Simulation summary

| Crystal | Space group | System | Functional | Remark | Result |
|---|---|---|---|---|---|
| Zn3BeSe4 | P-43m | beryllium monovacancy | DFT-HSE06 | further charges may be stable | transition level (+2/0) above Ev 0.42 eV; transition level (+2/0) below Ec 2.56 eV; acceptor level (0/-1) above Ev 0.47 eV; acceptor level (0/-1) below Ec 2.52 eV |
| ZrSiO4 | I41/amd | F on O's site next to F on O's site | DFT-HSE06 | the host may rearrange around F_O–F_O(-1) | double acceptor level (-1/-2) above Ev 6.25 eV; double acceptor level (-1/-2) below Ec 0.22 eV |
| orthorhombic SnSe | Pnma | tin interstitial | DD-RSH-CAM | further charges may be stable | transition level (+2/0) above Ev 0.73 eV; transition level (+2/0) below Ec 0.24 eV |
| Cd5OS4 | I-4m2 | interstitial S | DFT-HSE06 | - | double donor level (+2/+1) above Ev 0.53 eV; double donor level (+2/+1) below Ec 1.21 eV; donor level (+1/0) above Ev 1.00 eV; donor level (+1/0) below Ec 0.74 eV |
| Cu2HfSe3 | C2/m | gadolinium-for-copper substitution, crystallographic site 4i, (x, y, z) = (0.29, 0, 0.56) | r2SCAN with HSE06 band edges | 4f levels left out | double donor level (+2/+1) above Ev 1.04 eV |
| chalcopyrite Ga2SbAs | - | hydrogen interstitial defect | DD-RSH-CAM | - | transition level (+1/-1) above Ev 0.58 eV; transition level (+1/-1) below Ec 0.63 eV |
| chalcopyrite BeSnAs2 | - | arsenic monovacancy | DFT-HSE06 | - | donor level (+1/0) above Ev 0.35 eV; donor level (+1/0) below Ec 0.98 eV; acceptor level (0/-1) above Ev 0.73 eV; acceptor level (0/-1) below Ec 0.60 eV |
| hexagonal La2O3 | P-3m1 | iridium-for-lanthanum substitution | DD-RSH-CAM | - | double acceptor level (-1/-2) above Ev 3.92 eV; double acceptor level (-1/-2) below Ec 2.37 eV |
| arsenopyrite-type RuSbS | - | sulfur monovacancy | DD-RSH-CAM | - | double acceptor level (-1/-2) above Ev 0.62 eV; double acceptor level (-1/-2) below Ec 0.68 eV |
| YAl7N8 | Cm | manganese-for-yttrium substitution | r2SCAN with HSE06 band edges | Its formation energy is below zero at every Fermi level, so either the crystal takes up this defect in bulk, or a competing phase that would limit it isn't listed | donor level (+1/0) above Ev 1.92 eV; donor level (+1/0) below Ec 2.61 eV; acceptor level (0/-1) above Ev 2.55 eV; acceptor level (0/-1) below Ec 1.98 eV |
| Cu10Te4S13 | Cm | tellurium monovacancy, 2a position with (x, y, z) = (0.7, 0, 0.47) | DFT-HSE06 | further charges may be stable | donor level (+1/0) above Ev 0.30 eV; donor level (+1/0) below Ec 0.95 eV |
| BiInSe3 | R3m | Se on In's site | DD-RSH-CAM | further charges may be stable | transition level (+1/-1) above Ev 0.64 eV; transition level (+1/-1) below Ec 0.60 eV |